Computed values

4H-silicon carbide (space group P63mc), (V_Si + N_C) complex, 4H polytype, charge 0, spin 3/2, on the hexagonal site of C and the quasi-cubic site of Si, about Cs symmetry, nucleus: C with 4 Si at 1.88 to 1.91 Å, 2.92 Å from the atom with the most spin, mean of 2 alike / PBEsol on HSE06 geometries (remark: a state with opposed spins is lower; not HSE06's ground state) / ¹³C isotropic hyperfine parameter a_iso: 6.12 MHz / dipolar ¹³C hyperfine coupling constant T (A∥ = a_iso + 2T): 1.70 MHz / net unpaired spin inside the atomic Voronoi polyhedron: 0.049 electrons
gallium arsenide, C_i, charge 0, spin 1, about Cs symmetry, nucleus: C with 1 As at 1.84 Å and 2 Ga at 1.97 Å, part of the defect and with the most spin / DFT-HSE06 / ¹³C isotropic hyperfine parameter a_iso: 42.8 MHz / dipolar ¹³C hyperfine coupling constant T (A∥ = a_iso + 2T): 29.0 MHz / net unpaired spin inside the atomic Voronoi polyhedron: 0.792 electrons / s-orbital spin population in the atom's PAW sphere: 0.025 electrons / net p-electron spin within the atom's projector augmented-wave sphere: 0.388 electrons